According to r²SCAN, CsK3AuCl3 in Pm-3m, cubic has a CBM effective mass of 0.64 m0.
According to LDA (VWN), Cd2STe in R-3m, rhombohedral (at 2 GPa) has a calculated Eg of 0.00 eV.
At the PBEsol level, TaWV2C4 in P2/m, monoclinic shows a ΔEf of -0.39 eV/atom.
According to MACE-MPA-0 (machine-learned potential), BaSc2O2 in I4/mmm, tetragonal has a bulk elastic modulus of 33 GPa.
At the SOGGA level, MgW2Si2 in P4/mbm, tetragonal shows a ΔEf of -0.15 eV/atom.
At the r2SCAN+rVV10 level, NbWS2Te2 in P-6m2, hexagonal shows a mean density of states in a window of roughly ±0.2 eV centred on EF of 0.808 states/eV per atom.
At the PBEsol level, orthorhombic BaSi2 in Pnma (+1% uniaxial strain along [001]) shows a softest optical mode frequency at q = 0 (negative if unstable) of 54.34 1/cm.
At the SevenNet-0 (machine-learned potential) level, Sr3Ca3GeS8 in R-3m, rhombohedral shows a ΔEf of -1.74 eV/atom.
At the HSE06 level, PtRh2 in I4/mmm, tetragonal shows a mean density of states in a window of roughly ±0.2 eV centred on EF of 1.019 states/eV per atom and a Fermi-surface average of vF of 5.730 10⁵ m/s.
According to r2SCAN+rVV10, MnRuNiAl in F-43m, cubic (+0.75% uniaxial strain along [001]) has a mean density of states in a window of roughly ±0.2 eV centred on EF of 0.403 states/eV per atom, a Fermi-surface average of vF of 1.887 10⁵ m/s, a spin polarisation near the Fermi level of 78.25 %, a maximum site-projected spin moment of 3.467 μB, a total energy per atom referenced to zero strain of 0.439 meV per atom and a uniaxial stress (tension positive) of 1.446 GPa.
According to SCAN, RbKLaYO4 in P2/m, monoclinic (remark: doubtful: it includes the strain energy of another functional's geometry) has an alloy formation enthalpy from the P2/m parent compounds K2LaYO4 and Rb2LaYO4 of 0.331 meV per atom.
At the HSE06 level, Y2CuAu in Fm-3m, cubic shows a mean density of states in a window of roughly ±0.2 eV centred on EF of 0.430 states/eV per atom and a Fermi-surface average of vF of 5.605 10⁵ m/s.
At the MACE-MPA-0 (machine-learned potential) level, Mn2FeIn in F-43m (remark: not the ground state) shows a bulk elastic modulus of 101 GPa.
At the r²SCAN level, ZrVSn in I4/mmm, tetragonal shows a softest optical mode frequency at q = 0 (negative if unstable) of 94.32 1/cm.
At the BLYP level, Cd5Hg3Se4Te4 in R3m, rhombohedral (remark: doubtful: it includes the strain energy of another functional's geometry) shows a ΔEf of -0.43 eV/atom.
According to HSE06, CsScO2 in P6_3/mmc, hexagonal (on the lattice of CsLuO2) (remark: without LO-TO splitting) has a maximum zone-center phonon frequency (no LO-TO splitting) of 534 1/cm.